Computed values

At the CCSD(T)//ωB97X-D3(BJ) level, the gas-phase DEA reaction MoS2 + e⁻ → MoS⁻ + S (remark: not checked against measurements; a large triples correction) shows a reaction threshold energy from thermochemistry at 0 K of 3.20 eV.

At the LAK level, GeNb3S6 (P63/mcm) (r2SCAN structure) shows a ρ₀λ product along a (constant mean free path approximation) of 24.4 ×10⁻¹⁶ Ω m², a ρ₀λ product along c (constant mean free path approximation) of 320 ×10⁻¹⁶ Ω m² and a ρ_0λ from the directionally averaged conductivity in the constant-mean-free-path approximation of 35.2 ×10⁻¹⁶ Ω m².

According to DFT-r2SCAN, oxygen interstitial (O_i) in amorphous In-Zn oxide with In:Zn = 1:5 (charge -1, with O bonded to Zn at 2.09 Å, Zn at 2.17 Å, In at 2.21 Å, In at 2.21 Å) (remark: a learned potential made the glass) has a QTAIM charge of that O atom of -1.07 e.

According to a collision-limit estimate on PBE0-D3(BJ), the gas-phase reaction WF5(SH) → WF5 + SH (remark: not checked against measurements) has a log10 of an upper bound on the high-pressure rate constant in s⁻¹ at 200 °C of -7.5, a log10 of an upper bound on the high-pressure rate constant in s⁻¹ at 300 °C of -3.0 and a log10 of an upper bound on the high-pressure rate constant in s⁻¹ at 400 °C of 0.1.

According to r²SCAN+rVV10, a free-standing (-111) film of 5 cation layers cut from monoclinic (P21/c) Hf0.5Zr0.5O2 (Hf and Zr in alternate planes, with 2 × (O replaced by 2 F) on each face per 44 Å² cell) (remark: not checked against measurements) has a mean bond distance from O to its 3 nearest-neighbor cations at the surface where the vacuum level is lower of 2.09 Å, an avg. O Bader charge (bound to 3 cations, lower-E_vac face) of -1.29 e, a mean bond distance from O to its 4 nearest-neighbor cations at the surface where the vacuum level is lower of 2.19 Å and an avg. O Bader charge (bound to 4 cations, lower-E_vac face) of -1.34 e.

According to PBEsol on HSE06 geometries, a substitutional gold atom (AuSi) in diamond cubic Si (Fd-3m) (charge +1, spin 1, about Cs symmetry, nucleus: Si with 3 Si at 2.34 to 2.35 Å and 1 Au at 2.44 Å, 2.44 Å from the atom with the most spin) (remark: the ground state is unsure) has an integrated spin magnetization in the atom's Voronoi volume of 0.217 electrons.

At the DD-RSH-CAM level, beryllium on the boron site (BeB) in cubic BN (remark: this method missed its lab check on levels) shows a zero-phonon line for electron capture in charge state 0 of 5.94 eV, a d_FC (electron capture, initial charge state 0) of 0.65 eV, a mean energy of the phonons coupled to electron capture by a center of charge 0 of 122 meV, a lower limit on the Huang–Rhys factor for electron capture by a center of charge 0 of 5.3, a classical barrier for nonradiative electron capture in the 0 charge state of 10.77 eV and an emission peak energy for radiative electron capture in charge state 0 of 5.29 eV.

At the r²SCAN-D4//ωB97X-D3(BJ) level, the gas-phase dissociative electron attachment e⁻ + Si(vinyl)4 → Si(vinyl)3⁻ + C2H3 (remark: not checked against measurements) shows a reaction threshold energy from thermochemistry at 0 K of 2.49 eV.

According to DFT-r2SCAN, an O atom (neighbours In at 2.05 Å (which has 5 O), In at 2.07 Å (5 O), In at 2.14 Å (4 O); 2.44 Å from the defect) at an O vacancy (charge 0; the missing O was bonded to 4 In; nearest metals In at 1.6 Å, In at 2.0 Å, In at 2.2 Å, In at 2.6 Å and Ga at 3.7 Å) in amorphous oxide with a metal composition of In:Ga:Zn = 4:1:1 (remark: not checked against measurements; a learned potential made the glass; it may ionize in a larger cell; with the core hole its sign may differ) has an initial-state ΔBE(O 1s) vs. the O mean in the defect-free film of -0.01 eV and an O 1s binding energy shift in the initial-state approximation, relative to the same atom without the defect of 0.63 eV.

At the HSE06+rVV10 on r²SCAN+rVV10 geometries level, one Y atom on a free-standing 1H-MoS2 monolayer with an S tetravacancy, two adjacent sites vacant in both the top and bottom faces (remark: not checked against measurements; leaving the opening costs more) shows an energy barrier for passing through the monolayer from the landing site of 2.75 eV.

At the PBEsol (partly with r²SCAN force constants) + T-matrix and Boltzmann transport level, hafnium on the gallium site (HfGa) in zinc blende GaP (F-43m) (charge state +1, free-carrier scattering neglected) (remark: the same calculation in r2SCAN missed its lab check on dopants that give free carriers; the defect's scattering is probably a little low; from a small supercell, whose images affect the defect strongly) shows a κ_L at 300 K with 1 × 10¹⁷ defects/cm³ of 95.2 W/(m·K), a lattice thermal conductivity κ_L (300 K, 1e18 defects/cm³) of 84.8 W/(m·K), a κ_L at 300 K with 1 × 10¹⁹ defects/cm³ of 57.5 W/(m·K), a lattice thermal conductivity at 300 K for a defect concentration of 1 × 10²⁰ cm⁻³ of 28.5 W/(m·K) and a lattice thermal conductivity at 300 K for a defect concentration of 1 × 10²¹ cm⁻³ of 11.1 W/(m·K).

According to DFT-PBEsol, random substitution of hafnium by tantalum in HfN (Fm-3m) (Hf-site fraction 6%, overall site fraction 2.9/100) has an RMS atomic displacement from lattice sites of 0.02 Å and a largest principal strain against the perfect crystal at equal volume (in any cell, uncertain by up to 2 points) of 0.3 %.

At the harmonic transition-state theory on rev-vdW-DF2 level, the reaction CCN* → C2* + N* on Ru(0001) (remark: this method missed its lab check on barriers) shows a base-10 logarithm of the forward reaction rate constant in s⁻¹ at 200 °C of 1.2, a base-10 logarithm of the forward reaction rate constant in s⁻¹ at 300 °C of 3.1, a base-10 logarithm of the forward reaction rate constant in s⁻¹ at 400 °C of 4.4 and a log10 of the backward rate constant in site⁻¹ s⁻¹ at 300 °C and unit coverages of -4.2.

At the PBEsol on r²SCAN+rVV10 geometries level, anatase TiO2 with 4 Ta for Ti and 1 Ti vacancy in 16 formula units (lowest arrangement found, stress-free, space group P-4m2, the ideal anatase cell's axes a ≤ b) (remark: this method missed its lab check) shows an ε_∞ along a of 6.32, an electronic dielectric constant ε_∞ along b of 6.32 and an ε^∞_cc of 5.78.

At the r²SCAN-D4//ωB97X-D3(BJ) level, the gas-phase dissociative electron attachment e⁻ + BHEt2 → BEt2⁻ + H (remark: not checked against measurements) shows a reaction threshold energy from thermochemistry at 0 K of 4.11 eV.

At the r²SCAN + T-matrix and Boltzmann transport level, gold on the silicon site (AuSi) in zinc blende Ge0.5Si0.5 (F-43m) (ordered structure, -1 charge state, defect concentration 1×10²⁰ cm⁻³, electron-phonon scattering neglected) (remark: this method missed its lab check on dopants that give free carriers; rough, as its electronic state depends on the k-points; the real, disordered material conducts heat much less well; sensitive to a small gap between the defect's levels) shows a mean phonon-defect scattering rate at 0.5 THz (mass perturbation only) of 0.057 ns⁻¹, a mean phonon-defect scattering rate at 1 THz (mass perturbation only) of 1.3 ns⁻¹, a mean phonon-defect scattering rate at 1.5 THz (mass perturbation only) of 14 ns⁻¹, a mean phonon-defect scattering rate at 2 THz (mass perturbation only) of 190 ns⁻¹, a mean phonon-defect scattering rate at 3 THz (mass perturbation only) of 55 ns⁻¹ and a mean phonon-defect scattering rate at 4 THz (mass perturbation only) of 38 ns⁻¹.

According to PBE0-D3(BJ)//ωB97X-D3(BJ), the gas-phase DEA reaction SnCl3(NSi2H6) + e⁻ → SnCl2(NSi2H6)⁻ + Cl (remark: not checked against measurements) has a reaction threshold energy from thermochemistry at 0 K of -0.25 eV.

At the PBE0-D3(BJ)//ωB97X-D3(BJ) level, the appearance of F⁺ from gaseous GaFI under electron impact (co-products: GaI + 2 e⁻) (remark: not checked against measurements) shows a reaction threshold energy from thermochemistry at 0 K of 20.67 eV.

According to ωB97M-V/SMD//B3LYP-D4, the aqueous cleavage of the Si-N bond of SiCl(OH)2-NHSiH3 (a cluster model of nitride with leftover Cl) by HF with H3O⁺ (associative route in 1 M pre-associated etchant with 3 extra explicit solvent waters) (remark: this method missed its lab check; ωB97M-V's Si-N barriers are far below those from measured etch rates) has a gas-phase electronic contribution to ΔG‡ at 25 °C of -89.2 kJ/mol, a solvation contribution to the Gibbs free energy of activation (implicit solvent, 25 °C) of 66.9 kJ/mol, a zero-point vibrational energy (ZPVE) contribution to the Gibbs energy of activation at 25 °C of 12.5 kJ/mol, a thermal enthalpy component of the free energy barrier at 25 °C of 0.5 kJ/mol and an activation entropy term −TΔS‡ at 25 °C of 53.7 kJ/mol.

At the r²SCAN+rVV10 level, the removal of one surface atom as H2O(g) on initially bare anatase TiO2(101), after adsorbing 5.2 HBr per nm² (1.16 nm² cell) (remark: not checked against measurements; an upper bound) shows a removal energy at the easiest site found, with any ligands taken from the surface of 1.70 eV.

At the HSE06 on r²SCAN geometries level, an In atom (neighbours O at 2.15, 2.15, 2.17, 2.20, 2.20 and 2.31 Å; nearest metal In at 3.13 Å; 5.35 Å from the defect) at an O vacancy (charge +1; the missing O was bonded to 1 In and 2 Zn; nearest metals Zn at 1.9 Å, Zn at 1.9 Å, In at 2.3 Å, Zn at 2.8 Å and Zn at 3.1 Å) in amorphous In-Ga-Zn oxide (In:Ga:Zn = 5:1:6) (remark: a learned potential made the glass; it may ionize in a larger cell; this form is never the stable one in HSE06) shows a s-orbital spin population in the atom's PAW sphere of 0.004 electrons, a p-orbital spin population in the atom's PAW sphere of 0.002 electrons and a local d spin magnetization in the PAW sphere of 0.001 electrons.

At the PBE0-D3(BJ) on r²SCAN+rVV10 geometries level, the reaction Si-H + HCl → Si-Cl + H2 of one molecule with one Si-H bond in hydrogenated amorphous silicon carbon nitride (SiCN:H) with 39 at.% H (model composition Si36N22C28H54) (at a representative 1.5 Å Si–H bond, with the attacked Si coordinated by 1 H, 1 N and 2 C, and the leaving H by 1 Si) (remark: barely checked against measurements; the glass is a bond-switching model; probably about 0.2 eV too low, to judge by coupled cluster on molecules) shows an E(TS) − E(free molecule) − E(empty glass) of 0.99 eV and a ΔE‡ relative to the molecule's lowest minimum beside the bond of 1.44 eV.

According to PBEsol at r²SCAN's lattice, silicon on the hafnium site complexed with nitrogen in an interstitial position (Si_Hf–N_i) in monoclinic HfO2 (charge +3, C1 symmetry, local vibrational mode: the 3rd highest of 4) (remark: its lab check passed, but had no case like this; may lie within the host's longitudinal optical band) has a harmonic vibrational frequency of 831 cm⁻¹.

At the TASK level, a near-interface O vacancy with added NH, for a-Al2O3 on a-InGaZnO4 (distance from interface 1 into the amorphous InGaZnO4: 0.2 Å) (remark: one site in one model; a metastable level in HSE06; includes a wider rearrangement of the stack; the same calculation in HSE06 missed its lab check) shows a (+2/+1) charge transition level above the a-InGaZnO4 VBM of 1.26 eV.